Calculated properties

bare W(110), reaction Mo(C6H6)2 → C12H11Mo* + H* (by C-H scission) at a full inhibitor layer of aniline (bound by aniline → C6H6N* + ½ H2; 2.0 per nm²), 1.48 nm² cell by optB88-vdW//r2SCAN+rVV10 (remark: not checked against measurements; a spectator ligand has slipped on or left its metal; a structure isn't fully relaxed; an unconfirmed saddle; other bonds change too) -> transition-state energy (relative to the separated reactants) 0.62 eV, shift of the transition-state energy by the inhibitor (inhibited less uninhibited surface, each at its best site) 3.48 eV
GaN, O at an interstitial site, charge 0, Cs symmetry, local vibrational mode: the 2nd highest of 3, in a phonon gap by HSE06 at r2SCAN's lattice (remark: its lab check passed, but had no case like this) -> harmonic wavenumber 438 cm-1
wurtzite CdSe (P63mc), In on Cd's site by DD-RSH-CAM + a hydrogenic model with r2SCAN's band mass (remark: spin-orbit coupling matters here, and is left out; this method missed its lab check) -> transition level above valence band (+1/0) 2.09 eV, transition level below conduction band (+1/0) 0.02 eV
molybdenum at the Σ5 [001](210) symmetrical tilt grain boundary in fcc iridium, substitutional at Ir site, 1.21 solute atoms/nm² by PBEsol with spin–orbit coupling + Landauer transport (remark: the same calculation in r2SCAN missed its lab check on pure metals' clean boundaries; may not be converged) -> specific resistance added to the clean boundary's 0.066 fΩ m², specific resistance 0.563 fΩ m², mean electron reflection probability 52.4 %, Landauer conductance per area 0.9310 ×10¹⁵ S/m²
Si(100)(2×1) with 0.5 ML NH2 and 0.5 ML H paired on each dimer, with NH2 confined to one side of the row, C atom (in C9H24HfN3; bonded to 3 H and C; one of 3 alike) of the adsorbed product of the step N-H* + Hf(NEtMe)4 → N-Hf(NEtMe)3* + HNEtMe, surface coverage 0.85 nm⁻² by PBEsol ΔSCF on r2SCAN+rVV10 geometries (remark: not checked against measurements; the product may have lower forms) -> core-level C 1s binding-energy shift (relative to C bonded to 3 H and C in gaseous Hf(NEtMe)4) -0.97 eV
distorted form of the adsorbate-free c-TaN(100) surface, surface Ta atom (bonded to 5 N, and to As of the adsorbate; 0.6 Å below the adsorbate-free surface's top heavy atom; one of 2 alike) beside reacted AsH3 (split into AsH2 (on Ta) and H (on Ta)), surface coverage 0.65 nm⁻² by RPBE ΔSCF on r2SCAN+rVV10 geometries (remark: its lab check passed, but had no case like this; the thin slab distorts; the surface is metastable, as it has a lower form; the slab is probably too thin, so it may be 0.4 eV off; other products may be lower) -> core-level Ta 4f7/2 binding-energy shift (relative to the substrate's own line) -0.33 eV
the aqueous cleavage of the Si-N bond of SiF3-N(SiH3)2 (a cluster model of silicon nitride) by H3PO4 with H3O⁺, 3 further explicit waters, etchant at 1 mol/L, its parts already together, associative path by r2SCAN-D4/SMD//B3LYP-D4 (remark: this method missed its lab check; ωB97M-V's Si-N barriers are far below those from measured etch rates) -> Gibbs energy barrier at 25 °C (largest rise from the reactants or any minimum reached first) 33.1 kJ/mol, log10 of the Eyring rate per bond in s⁻¹ (25 °C, 1 mol/L of preassociated etchant) 7.0
hexagonal SiC (4H, P6₃mc) with 3.0×10²¹ Al atoms/cm³ occupying 6.25% of the C positions, dopants: neutral and periodic, site: hexagonal, neighbors: 4 Si, lattice: undoped r2SCAN, site symmetry: 3m, SOC: off by LAK on r2SCAN geometries (remark: not checked against measurements; another form is close in energy, and other methods may prefer it) -> band velocity relative to the undoped band's (corrected for the array's band folding, valence band, at the level that one hole per dopant would reach) 0.76, spectral weight kept by the unfolded band (valence band, at the level that one hole per dopant would reach) 64 %, share of the band on Al (valence band, at the level that one hole per dopant would reach) 0.2 %, share of the band on the replaced atom before doping (valence band, at the level that one hole per dopant would reach) 4.6 %
bixbyite In2O3 (Ia-3), interstitial B, charge +3, no free-carrier scattering, 1e20 defects/cm³ by r2SCAN + T-matrix and Boltzmann transport (remark: this method missed its lab check on dopants that give free carriers; the defect's scattering is probably a little low) -> lattice thermal conductivity at 300 K (free paths limited by boundaries to 20 nm) 3.07 W/(m K), lattice thermal conductivity at 300 K (free paths limited by boundaries to 100 nm) 4.67 W/(m K), lattice thermal conductivity at 300 K (free paths limited by boundaries to 1000 nm) 7.60 W/(m K)
hydroxylated (-111) surface of monoclinic HfO2 with 2.3 terminal and 2.3 bridging OH groups per nm², Hf atom (bonded to 4 Br, and to 2 O of the surface) of intact adsorbed HfBr4, surface coverage 0.76 nm⁻² by r2SCAN ΔSCF on r2SCAN+rVV10 geometries (remark: not checked against measurements; at best metastable, as a reacted form is lower; a bond of the surface opens; less sure for a transition metal in a compound) -> core-level Hf 4f7/2 binding-energy shift (relative to Hf bonded to 4 Br in gaseous HfBr4) -1.78 eV, initial-state part of the Hf 4f7/2 shift (relative to Hf bonded to 4 Br in gaseous HfBr4) -0.67 eV, final-state (screening) part of the Hf 4f7/2 shift (relative to Hf bonded to 4 Br in gaseous HfBr4) -1.11 eV
BN (F-43m), O on N's site next to a vacancy of N, in its lowest form at each charge by r²SCAN (remark: the pair may not be bound; not checked against measurements) -> lowest principal value of the elastic dipole (positive if it expands the crystal) (charge +2, Fermi level at the valence band top) -1.1 eV, middle principal value of the elastic dipole (positive if it expands the crystal) (charge +2, Fermi level at the valence band top) 0.8 eV, highest principal value of the elastic dipole (positive if it expands the crystal) (charge +2, Fermi level at the valence band top) 1.5 eV
orthorhombic GeAsSe (Pnna, No. 52), Ni at an interstitial site by HSE06 (remark: a lower state may be missing; less sure for a partly filled d or f shell; this method missed its lab check) -> transition level above valence band (+1/0) 1.49 eV, transition level below conduction band (+1/0) 0.82 eV
P21/c HfO2 with 3.12% of the cations replaced by Ba, charge-balanced by O vacancies at 1.56% site concentration, +2% biaxial strain relative to the polar phase's (001) plane, lowest-energy orientation for this phase, one Hf31BaO63 SQS cell by r2SCAN+rVV10 -> mean Born effective charge of Ba 2.90 e, mean Born effective charge of Hf 5.12 e, mean Born effective charge of O -2.57 e
ZrSiO4 (I41/amd), P migration by the interstitial mechanism, path: the lowest for long-range travel along one line, charge -1 by DD-r2SCAN (remark: not checked against measurements) -> migration barrier 0.92 eV
layer of atomic H on the Al/Ni-terminated NiAl(110) surface, 10.0 hydrogen atoms per square nanometer by r2SCAN+rVV10 on rescaled rev-vdW-DF2 geometries (remark: the same calculation in rev-vdW-DF2 missed its lab check on pure metals) -> mean adsorption energy per H atom (H taken from gaseous ½ H2, negative if exothermic) -0.36 eV
amorphous WO3 slab model of tungsten native oxide with 4.1 OH/nm² relative to an amorphous SiO2 slab with 4.1 OH/nm², initial uptake of tricarbonyl(trimethylenemethane)ruthenium after the inhibitor trimethoxy(propyl)silane (100 Pa; a layer with a one-molecule gap in each cell wherever it stays), at 10 Pa precursor by transition-state theory on HSE06-D3(BJ)//r2SCAN+rVV10 (no better than guessing on published processes) (remark: r2SCAN+rVV10 missed its lab check on sticking probabilities; first steps on ideal surfaces, not a film's selectivity; one patch of a glass that a learned potential made; the limits are for a further step that takes 1 s or no time; the reference surface relaxed to a lower form; the slab has a lower form; this approach missed its lab check on selectivity; uptake on oxidised W is rough) -> lower limit of log10 of the uptake rate on oxidised W over that on SiO2 (150 °C) -2.7, lower limit of log10 of the uptake rate on oxidised W over that on SiO2 (250 °C) -4.7, lower limit of log10 of the uptake rate on oxidised W over that on SiO2 (350 °C) -6.0, upper limit of log10 of the uptake rate on oxidised W over that on SiO2 (150 °C) 2.2, upper limit of log10 of the uptake rate on oxidised W over that on SiO2 (250 °C) 4.0, upper limit of log10 of the uptake rate on oxidised W over that on SiO2 (350 °C) 5.5
amorphous form of InGaZnO4, O atom (bonded to 3 In and 1 Ga; 3.16 Å from the defect) at interstitial H (charge +1; as a hydroxyl; nearest metals Ga at 2.5 Å, Ga at 2.6 Å, In at 2.6 Å, Ga at 2.9 Å and Zn at 3.1 Å) by r²SCAN (remark: such values missed their lab check; a learned potential made the glass) -> quadrupole coupling C_Q of ¹⁷O 3.61 MHz, field-gradient asymmetry η 0.37
amorphous Al2O3 surface bearing 7.2 OH groups per nm², Mo(CO)6 adsorbed on a full inhibitor layer of 1,2,4-triazole (bound by triazole + OH* → C2H2N3* + H2O; 2.7 per nm²), less one molecule per cell,, cell footprint 1.11 nm² by rev-vdW-DF2//r2SCAN+rVV10 (remark: not checked against measurements; one patch of a glass that a learned potential made; the slab has a lower form) -> molecular adsorption energy (negative if bound) -0.47 eV
two-atom system of uncharged V and Ir in free space, zero of energy at infinitely separated atoms, lowest electronic state obtained by scalar-relativistic PBE0 (remark: not checked against measurements) -> interaction energy (0.3 Å apart) 9848.0 eV, interaction energy (0.35 Å apart) 6570.4 eV, interaction energy (0.4 Å apart) 4479.3 eV, interaction energy (0.45 Å apart) 3134.9 eV, interaction energy (0.5 Å apart) 2254.8 eV, interaction energy (0.6 Å apart) 1235.7 eV
gaseous GeMe3(NCO), name: (isocyanato)trimethylgermane by ωB97X-D3(BJ) -> zero-point energy 3.378 eV
monoclinic ZrO2, Rh atom occupying a Zr lattice site, net magnetization 3 μB (q = +2), 2 μB (q = +1) by r²SCAN (remark: the same atoms are lower as another defect; the host also self-traps holes; such energies were too low in their lab check) -> vertical photoionization energy (hole release from charge +2) 0.73 eV
clean α-MoO3(010) surface with an adsorbed Cu_3 cluster, unreacted with the surface by rev-vdW-DF2 (remark: the same calculation in r2SCAN+rVV10 missed its lab check; may include a change of the surface itself) -> energy of the heaped or upright form less the flat-lying form 0.14 eV
amorphous oxide with a metal composition of In:Ga:Zn = 2:1:3, O atom (bonded to 1 Ga and 2 Zn; 2.69 Å from the defect) at an O vacancy holding one H (charge -1; as H on metal; the missing O was bonded to 1 In, 1 Ga and 2 Zn; nearest metals In at 1.9 Å, Ga at 1.9 Å, Zn at 2.4 Å, Zn at 2.4 Å and Zn at 3.4 Å) by r²SCAN (remark: such values missed their lab check; a learned potential made the glass; it may ionize in a larger cell; metals trap two of the electrons, and in HSE06 such forms are almost never as stable as charge +1) -> quadrupole coupling C_Q of ¹⁷O -2.09 MHz, field-gradient asymmetry η 0.31
*AlH(CH3)2F → *AlH(CH3)F + *CH3 on the Al-terminated (110) facet of Al3Ta by harmonic transition-state theory on RPBE//rev-vdW-DF2 -> log10 of the forward rate constant in s⁻¹ (200 °C) -1.1, log10 of the forward rate constant in s⁻¹ (300 °C) 1.1, log10 of the forward rate constant in s⁻¹ (400 °C) 2.6, log10 of the backward rate constant in s⁻¹ (300 °C, per site at unit coverages) 1.0